We ran Meep, on r2SCAN on Ba2SiZn3 (Fmmm) and found that its WGP extinction ratio at 193 nm is 8.3 dB and its wire-grid polarizer transmittance at 193 nm is 23 %.

We ran HSEsol on GaPS2Se2 (P222) and found that its magnetization M is 0.00 μ_B/atom.

We ran r2SCAN+rVV10 on CaAl2S4 (calcium thioaluminate) (R-3m) and found that its K0 is 41 GPa.

We ran r2SCAN+rVV10 on BiInSe (Pnma) and found that its magnetization M is 0.00 μ_B/atom.

When InO2Rb (R-3m) is calculated with r2SCAN meta-GGA, the mass per unit volume is 6.22 g/cc, the decomposition energy (negative if stable) is -53 meV/atom and the cohesive energy (E_coh) is 3.94 eV atom⁻¹.

We ran r2SCAN+rVV10 on corundum-type Mg4Nb2O9 and found that its calculated direct band gap is 4.12 eV.

When Sb2Sc3Se (P-3m1) is calculated with r2SCAN+rVV10, the hyperbolic window width ΔE is 0.00 eV, the C* is 2, the color coordinate L* is 69.6, the CIELAB a* is 2, the b* is 0.0 and the minimum plasma energy over polarizations is 2.59 eV.

We ran HSE06 hybrid DFT on La2InN (Cmcm) and found that its formation energy per atom is -0.98 eV atom⁻¹.

When H7Mn4 (P21/m) is calculated with HSE06 hybrid DFT, the calculated direct band gap is 2.23 eV.

We ran HSE06 hybrid DFT on ordered Ge0.5Si0.5O2 (P3121) and found that its calculated direct band gap is 6.61 eV and its calculated band gap in the presence of spin-orbit coupling is 6.51 eV.

We ran isotropic Eliashberg theory in r2SCAN on MgTi4N5 (I4/m) and found that its Tc obtained from the isotropic Eliashberg equations with the r²SCAN functional is 2.4 K.

When Sr3Ag2O5 (Immm) is calculated with HSE06 hybrid DFT, the formation energy per atom is -1.68 eV atom⁻¹.

When ordered Cd0.8Zn0.2Te (R3m) is calculated with r2SCAN meta-GGA, the ion-clamped dielectric constant (r²SCAN) is 7.60.

We ran r2SCANh on pseudowollastonite-type barium germanate and found that its static relative permittivity is 8.1.

When CoO3Ra2 (Immm) is calculated with HSE06 hybrid DFT, the calculated direct band gap is 2.58 eV.

When Ag2MgSiTe4 (I-4) is calculated with r2SCANh, the calculated direct band gap is 1.88 eV, the calculated band gap in the presence of spin-orbit coupling is 1.69 eV, the mass per unit volume is 5.18 g/cc and the decomposition energy (negative if stable) is 3 meV/atom.

When BiCuPdSe3 (P212121) is calculated with r2SCAN meta-GGA, the K0 is 47 GPa.

When Mg2HgZnSe4 (I-42m) is calculated with DD-r2SCANH with spin-orbit coupling, the calculated Eg is 2.46 eV.

We ran strained cells' stresses (r2SCAN+rVV10) on AgGa5Te8 (P-42m) (temperature: 600, bands: hse06, carriers: electrons, doping: 19) and found that its P-wave modulus (AMSET input) is 60 GPa.

We ran AMSET without the carriers' screening of phonons (r2SCAN's bands fitted to HSE06's, with spin-orbit coupling) on BeGeN2 (Pna21) and found that its fraction of hole scattering due to polar phonons in the pure crystal at 900 K is 97 %, its AMSET peak σS² along the most favorable axis divided by σS² along the least favorable axis at equal p-type doping and 900 K is 1.3, its doping-optimised p-type AMSET power factor along the most favourable axis at 900 K is 15.6 μW/(cm K²), its AMSET-predicted p-type electrical conductivity at a carrier density of 10¹⁹ cm⁻³ and T = 900 K is 7 S/cm and its hole drift mobility μ computed using AMSET at a carrier density of 10¹⁹ cm⁻³ and 900 K is 4 cm² V⁻¹ s⁻¹.

We ran r2SCAN+rVV10 on ordered CdTe0.25Se0.75 (P-43m) and found that its cell volume per atom is 29.9 A^3/atom.

We ran r2SCAN meta-GGA on ScTi9N10 (P-1) and found that its formation energy per atom is -1.96 eV atom⁻¹.

We ran HSEsol on Ga2O6Sr3 (I4/mmm) and found that its calculated direct band gap is 3.66 eV, its calculated band gap in the presence of spin-orbit coupling is 2.92 eV, its mass per unit volume is 5.70 g/cc and its decomposition energy (negative if stable) is 13 meV/atom.

When AgCl4Na (P21/c) is calculated with PBEsol, with the gap widened to HSE06's, the electronic part of the relative permittivity after widening the bandgap to that of HSE06 is 4.4 and the static relative permittivity εr with the bandgap opened to match HSE06 is 7.3.